Calculated properties

At the rev-vdW-DF2 level, H₂ adsorbed on the CH₃-precovered Al-terminated Al₃Ta(110) surface (8.6 CH₃/nm²) (1.4 nm² cell) (remark: the layer has a lower arrangement that the search missed) shows a H-H bond length within the adsorbate of 0.75 Å.